Simulation summary

Crystal  Symmetry  System  Functional  DOS near E_F (about ±0.4 eV) [states/eV per atom]
Ge4 Nb3 Ti3  No. 5  Ga(Ge) (site 2 of 3), 1/12 substitution  HSE06  0.315